First-principles data

r²SCAN predicts that Ga2Nb3N [P4_132] has an average Bader volume of Nb of 14.5 Å³, an average Bader volume of Ga of 16.1 Å³ and an average Bader volume of N of 10.1 Å³.
r2SCAN+rVV10 gives TbCsSiS4 [P2_12_12_1] an average Bader volume of Cs of 38.0 Å³, an average Bader volume of Tb of 16.2 Å³, an average Bader volume of Si of 5.3 Å³ and an average Bader volume of S of 31.3 Å³.
r2SCAN+U+rVV10 predicts that Ni(H3PO4)2(H2PO4)2 [P-1] has an average Bader volume of Ni of 8.8 Å³, an average Bader volume of H of 1.4 Å³, an average Bader volume of P of 2.8 Å³ and an average Bader volume of O of 15.8 Å³.
r2SCAN+rVV10 gives BeYCsTe3 [Cmcm] an average Bader volume of Cs of 39.2 Å³, an average Bader volume of Y of 15.9 Å³, an average Bader volume of Be of 3.6 Å³ and an average Bader volume of Te of 49.7 Å³.
r²SCAN gives NiInSn3 [C2/m] an average Bader volume of Ni of 15.4 Å³, an average Bader volume of In of 22.9 Å³ and an average Bader volume of Sn of 25.3 Å³.
r2SCAN+rVV10 predicts that C24H28EuLiN8S4 [C2] has an average Bader volume of Li of 3.9 Å³, an average Bader volume of Eu of 17.2 Å³, an average Bader volume of C of 9.1 Å³, an average Bader volume of N of 14.9 Å³, an average Bader volume of H of 6.4 Å³ and an average Bader volume of S of 29.6 Å³.
r²SCAN gives Zn2RuSc3 [Cmmm] an average Bader volume of Sc of 11.4 Å³, an average Bader volume of Ru of 26.6 Å³ and an average Bader volume of Zn of 22.8 Å³.
r2SCAN+rVV10 predicts that ScMgKS3 [P2_1/m] has an average Bader volume of K of 21.5 Å³, an average Bader volume of Mg of 5.7 Å³, an average Bader volume of Sc of 10.5 Å³ and an average Bader volume of S of 34.6 Å³.
r2SCAN+U predicts that V3Cu2Ca3O12 [I4_1/acd] has an average Bader volume of Ca of 11.5 Å³, an average Bader volume of Cu of 9.6 Å³, an average Bader volume of V of 7.4 Å³ and an average Bader volume of O of 13.7 Å³.
r2SCAN+rVV10 predicts that tin(IV) selenide [R-3m] has an average Bader volume of Sn of 16.6 Å³ and an average Bader volume of Se of 31.9 Å³.
r2SCAN+rVV10 predicts that TlCuZrTeS2 [Cmcm] has an average Bader volume of Tl of 30.8 Å³, an average Bader volume of Cu of 13.3 Å³, an average Bader volume of Zr of 13.3 Å³, an average Bader volume of Te of 34.7 Å³ and an average Bader volume of S of 28.5 Å³.
r²SCAN gives RhNi5Fe6 [Cmmm] an average Bader volume of Fe of 10.7 Å³, an average Bader volume of Ni of 11.7 Å³ and an average Bader volume of Rh of 15.7 Å³.
r2SCAN+U gives CrFrF4 [P-62m] an average Bader volume of Fr of 37.5 Å³, an average Bader volume of Cr of 7.5 Å³ and an average Bader volume of F of 14.9 Å³.
r²SCAN gives GaCr2Se4 [Fd-3m] an average Bader volume of Ga of 16.4 Å³, an average Bader volume of Cr of 11.1 Å³ and an average Bader volume of Se of 28.1 Å³.
r²SCAN gives Mn2MoAl [Fm-3m] an average Bader volume of Mn of 13.8 Å³, an average Bader volume of Mo of 18.4 Å³ and an average Bader volume of Al of 11.9 Å³.
r2SCAN+rVV10 gives CaNaBr3 [R-3] an average Bader volume of Na of 9.8 Å³, an average Bader volume of Ca of 13.7 Å³ and an average Bader volume of Br of 42.4 Å³.
r²SCAN gives iron monoaluminide [Cmmm] an average Bader volume of Fe of 16.5 Å³ and an average Bader volume of Al of 9.0 Å³.
r²SCAN predicts that TaV5Ru6 [Cmmm] has an average Bader volume of Ta of 12.8 Å³, an average Bader volume of V of 9.5 Å³ and an average Bader volume of Ru of 17.8 Å³.
r²SCAN predicts that GaZn2NiLa [Imm2] has an average Bader volume of La of 22.0 Å³, an average Bader volume of Ni of 17.1 Å³, an average Bader volume of Zn of 17.3 Å³ and an average Bader volume of Ga of 18.4 Å³.
r²SCAN predicts that Pb3Li8 [R-3m] has an average Bader volume of Li of 4.1 Å³ and an average Bader volume of Pb of 58.3 Å³.
r²SCAN gives FeBON [P4/nmm] an average Bader volume of Fe of 9.5 Å³, an average Bader volume of B of 1.8 Å³, an average Bader volume of O of 10.9 Å³ and an average Bader volume of N of 11.0 Å³.
r²SCAN predicts that Pd2Ir3La2B4 [Fmmm] has an average Bader volume of La of 19.8 Å³, an average Bader volume of Ir of 18.9 Å³, an average Bader volume of Pd of 15.9 Å³ and an average Bader volume of B of 8.4 Å³.
r²SCAN gives PaLi3Se4 [P2/c] an average Bader volume of Li of 4.0 Å³, an average Bader volume of Pa of 19.7 Å³ and an average Bader volume of Se of 36.5 Å³.
r²SCAN predicts that Nb2IrB2 [Immm] has an average Bader volume of Nb of 12.4 Å³, an average Bader volume of Ir of 17.6 Å³ and an average Bader volume of B of 8.9 Å³.
r2SCAN+rVV10 predicts that CsAgSeBr6 [P312] has an average Bader volume of Cs of 39.7 Å³, an average Bader volume of Ag of 19.9 Å³, an average Bader volume of Se of 15.9 Å³ and an average Bader volume of Br of 37.9 Å³.
r2SCAN+rVV10 predicts that CdSrGeS4 [Ama2] has an average Bader volume of Sr of 19.1 Å³, an average Bader volume of Cd of 19.6 Å³, an average Bader volume of Ge of 12.3 Å³ and an average Bader volume of S of 29.5 Å³.
r2SCAN+U+rVV10 predicts that FeS2O8 [C2/m] has an average Bader volume of Fe of 7.5 Å³, an average Bader volume of S of 3.7 Å³ and an average Bader volume of O of 15.4 Å³.
r2SCAN+U gives manganic phosphate [C2/c] an average Bader volume of Mn of 8.3 Å³, an average Bader volume of P of 2.8 Å³ and an average Bader volume of O of 14.3 Å³.
r²SCAN gives Pt8Sr2As [Amm2] an average Bader volume of Sr of 16.9 Å³, an average Bader volume of Pt of 20.0 Å³ and an average Bader volume of As of 15.7 Å³.
r²SCAN gives ZnAu5Ag2 [I4/mmm] an average Bader volume of Ag of 15.8 Å³, an average Bader volume of Au of 18.6 Å³ and an average Bader volume of Zn of 11.5 Å³.
r²SCAN predicts that Ti2Nb5Mo [I4/mmm] has an average Bader volume of Ti of 12.7 Å³, an average Bader volume of Nb of 18.9 Å³ and an average Bader volume of Mo of 19.6 Å³.
r²SCAN gives Hf2CaN3 [P6_3/mmc] an average Bader volume of Ca of 11.8 Å³, an average Bader volume of Hf of 10.9 Å³ and an average Bader volume of N of 13.7 Å³.